| Compound | Symmetry | Functional | Result |
|---|---|---|---|
| Ce3Na5Te8 | R-3m | r2SCAN+rVV10 | mean Bader charge (Na) 0.85 e; mean Bader charge (Ce) 1.72 e; mean Bader charge (Te) -1.18 e |
| U2TlK3Se6 | C2/m | r2SCAN+rVV10 | mean Bader charge (K) 0.80 e; mean Bader charge (Tl) 0.50 e; mean Bader charge (U) 1.97 e; mean Bader charge (Se) -1.14 e |